Calculated properties

Li3YB2N4 [P-3m1] by DFT-r2SCAN -> bulk modulus 101 GPa
TiAlSi [P4/nmm, No. 129] by DFT-r2SCAN -> bulk modulus 118 GPa
Hf4PbC3Bi [P2/m, No. 10] by DFT-r2SCAN -> bulk modulus 68 GPa
MgCdHfS4 [Imma, No. 74] by r2SCAN+rVV10 -> bulk modulus 75 GPa
AgSbO3 (silver metaantimonate) [Pmma, No. 51] by DFT-r2SCAN -> bulk modulus 136 GPa
In3Ga3As2Se6 [Pm, No. 6] by r2SCAN+rVV10 -> bulk modulus 39 GPa
KLiAgAsSe2S2 [C2, No. 5] by r2SCAN+rVV10 -> bulk modulus 32 GPa
BaLa2O4 [Pnma, No. 62] by DFT-r2SCAN -> bulk modulus 88 GPa
orthorhombic chromium orthovanadate by r2SCAN+U -> bulk modulus 109 GPa [observed: bulk modulus = 63 GPa (CrVO4-type)]
Hf3AgC2 [P63/mmc] by DFT-r2SCAN -> bulk modulus 149 GPa
MgNb3O6 [P-62m, No. 189] by DFT-r2SCAN -> bulk modulus 152 GPa
MgHfN2 [I41/amd, No. 141] by r2SCAN+rVV10 -> bulk modulus 210 GPa
Sc6Ti6Ta4C15 [Im-3m] by DFT-r2SCAN -> bulk modulus 232 GPa
ScCoSi [P4/nmm, No. 129] by DFT-r2SCAN -> bulk modulus 127 GPa
BaSr2TiO5 [I4/mcm], no spin by DFT-r2SCAN -> bulk modulus 82 GPa
Fe3Cd [P42/mcm, No. 132] by DFT-r2SCAN -> bulk modulus 123 GPa
Mg4NbRh4Ga [Amm2] by DFT-r2SCAN -> bulk modulus 109 GPa
Cu2NbSi [Cmcm] by DFT (LDA) -> bulk modulus 203 GPa
SrTi3O7 [P21/m] by DFT-r2SCAN -> bulk modulus 83 GPa
DyScS3 [Pnma, No. 62] by r2SCAN+rVV10 -> bulk modulus 85 GPa
Sn4SF6 [R3, No. 146] by r2SCAN+rVV10 -> bulk modulus 25 GPa
Cs2Ge2SiO7 [P-1, No. 2] by r2SCAN+rVV10 -> bulk modulus 56 GPa
Rh2NbGa [I4/mmm] by DFT-r2SCAN -> bulk modulus 231 GPa
Sr3Sn2Se5 [P1, No. 1] by r2SCAN+rVV10 -> bulk modulus 36 GPa